Computed values

At the r²SCAN level, I₃In (P3̄, No. 147) (temperature: 150) shows a maximum directional lattice thermal conductivity at 150 K from the Boltzmann transport equation with r2SCAN of 0.72 W m⁻¹ K⁻¹, a direction-averaged phonon thermal conductivity of the isotopically pure crystal at 150 K from the Boltzmann transport equation with r2SCAN of 0.69 W m⁻¹ K⁻¹, a r2SCAN BTE 4ph share of heat-carrying phonon scattering at T = 150 K of 10.3 %, a thermal-conductivity-weighted median phonon mean free path at 150 K from r2SCAN BTE calculations of 44.2 nm, an a-axis lattice thermal conductivity at 150 K (r2SCAN, phonon BTE) of 0.68 W m⁻¹ K⁻¹ and a lattice thermal cond. κ_latt ∥ b (T = 150 K, r2SCAN, Boltzmann eq.) of 0.68 W m⁻¹ K⁻¹.
At the r²SCAN+rVV10 level, HgCd2ZnSe4 (P-42m) (temperature: 150) shows a maximum directional lattice thermal conductivity at 150 K from the Boltzmann transport equation with r2SCAN of 3.19 W m⁻¹ K⁻¹, a direction-averaged phonon thermal conductivity of the isotopically pure crystal at 150 K from the Boltzmann transport equation with r2SCAN of 3.12 W m⁻¹ K⁻¹, a r2SCAN BTE 4ph share of heat-carrying phonon scattering at T = 150 K of 26.3 %, a thermal-conductivity-weighted median phonon mean free path at 150 K from r2SCAN BTE calculations of 24.0 nm, an a-axis lattice thermal conductivity at 150 K (r2SCAN, phonon BTE) of 2.99 W m⁻¹ K⁻¹ and a lattice thermal cond. κ_latt ∥ b (T = 150 K, r2SCAN, Boltzmann eq.) of 2.99 W m⁻¹ K⁻¹.